Simulation summary

When a neutral Ti-on-Th antisite in ThZrTiO6 (space group Cm) (36-atom cell) is calculated with HSE06 hybrid DFT, the computed widest gap near the Fermi level is 4.943 eV and the computed gap between filled and empty levels is 4.943 eV. When Fe substituting for Co in ZrCoNiSn (space group F-43m) (1 in 8) is calculated with r2SCAN+rVV10 (remark: doubtful: the cells may be in different spin or electronic states, so their differences needn't come from the stated change), the substitution energy is -1.81 eV. We ran r2SCAN meta-GGA on the (110) surface of tetragonal Fe5 Ti4 Zr1 (space group P4/mmm) (t_film = 8.4 Å) (remark: doubtful: the cells may be in different spin or electronic states, so their differences needn't come from the stated change) and found that its density of states within about 0.2 eV of the Fermi level is 0.831 states/eV per atom. We ran r2SCAN meta-GGA on the (110) surface of Fe5PtPd3Ni (space group P4mm) (3.7 Å film) and found that its surface energy is 2.02 J/m2. When neutral P_Al (site 1 of 4) in tetragonal Al7 P1 Sb6 (space group I-4m2) (28-atom host supercell) is calculated with GGA-PBEsol, the mean outward shift of the defect site's first shell of neighbours is 0.036 Å and the largest shift of a host atom is 0.037 Å. When the (10-10) surface of SrNiO3 (space group P63mc) (4.6 Å film) is calculated with r2SCAN+rVV10, the surface energy is 0.91 J/m2. When monoclinic Hf1 Se3 Te1 Zr1 (space group C2/m) is calculated with DFT-LDA (remark: doubtful: it includes the strain energy of another functional's geometry), the formation energy is -1.19 eV/atom. When triclinic Ag1 Al2 Cu1 S3 Te1 (space group P1) is calculated with GGA-PBEsol (remark: doubtful), the static dielectric constant is 9.6. When monoclinic Al1 Nb1 O4 (space group C2/c) is calculated with r2SCAN meta-GGA, the elastic Debye temperature is 649.4 K. We ran r2SCAN+rVV10 on monoclinic Br2 O2 Pb4 S1 (space group C2/m) and found that its formation energy is -1.21 eV/atom. We ran SevenNet-l3i5 (machine-learned potential) on neutral V_Ba in tetragonal Ba2 Ir3 Rh1 Sn4 (space group P-4m2) (pure-element reservoirs, 30-atom supercell) and found that its formation energy is 2.92 eV. We ran GGA-PBEsol on neutral V_Cd (site 3 of 3) in monoclinic Cd3 Te4 Zn1 (space group Pm) (32-atom host supercell) (remark: doubtful) and found that its net spin moment of the cell is 0.444 μB and its largest spin moment on one atom is 0.069 μB. We ran HSE06 hybrid DFT on the (11-20) surface of trigonal Al2 In1 P1 Sb2 (space group P3m1) (t_film = 10.7 Å) and found that its mean distance to the nearest neighbour is 2.553 Å, its distance between the film's outermost nuclei is 9.797 Å and its shortest distance between two atoms is 2.365 Å. When the (110) surface of tetragonal Co1 Rh1 (space group I4_1/amd) (t_film = 6.4 Å) is calculated with r2SCAN meta-GGA, the magnetic moment is 1.57 μB/atom. When Rh_Ti (site 2 of 2) in D024 TiPt3 (space group P6_3/mmc) (1-in-12 replacement) is calculated with r2SCAN+rVV10, the density of states within about 0.4 eV of the Fermi level is 0.586 states/eV per atom, the spin polarisation near the Fermi level is -12.75 %, the net spin moment of the cell is 2.603 μB and the largest spin moment on one atom is 1.187 μB. We ran r2SCAN+rVV10 on monoclinic Mo1 S3 Se1 Sn1 (space group C2/m) and found that its mean spacing of the layers is 6.027 Å. When the (110) surface of Cs3H2F (space group I4/mmm) (9.2 Å film) is calculated with GGA-PBEsol, the ionization potential is 3.01 eV. When W substituting for V in Ti3VC2P2 (space group P3m1) (1 in 4) is calculated with r2SCAN meta-GGA, the density of states within about 0.4 eV of the Fermi level is 0.375 states/eV per atom. When the (10-10) surface of hexagonal Ir1 Rh2 Zn3 Zr3 (space group P-62m) (t_film = 6.3 Å) is calculated with PBEsol+DMFT, the largest lasting moment of a d shell in the paramagnet is 0.039 μB, the largest instantaneous moment of a d shell is 1.182 μB and the mass enhancement of the quasiparticles is 1.017. We ran BEEF-vdW on Pt4Se3S (space group Pm-3m) (remark: doubtful: the cell and its end members may not have kept one structure) and found that its energy of mixing from PtS and PtSe in the Fm-3m structure is 22.30 meV/atom. When monoclinic Cs4 Ni1 O4 (space group C2/m) is calculated with HSE06 hybrid DFT, the largest spin moment on one atom is 1.026 μB. When a sheet of CaPS3 is calculated with r2SCAN+D3(BJ)-ATM, the electron affinity is 3.91 eV. We ran r2SCAN meta-GGA on the (100) surface of monoclinic Al1 Au8 Pd2 (space group C2/m) (t_film = 13.8 Å) and found that its work function is 4.86 eV. When orthorhombic As1 Co1 Fe1 La1 N1 (space group Cmc2_1) is calculated with GGA-PBEsol, the volume is 14.0 Å³/atom.